Computed values

* diamond cubic silicon [Fd3̄m], Au_Si–Fᵢ center, charge +1, spin 1/2, about Cs symmetry, nucleus: Si with 4 Si at 2.34 to 2.37 Å, 5.6 Å from the atom with the most spin: PBEsol on HSE06 geometries atomic spin population (Voronoi partitioning) 0.009 electrons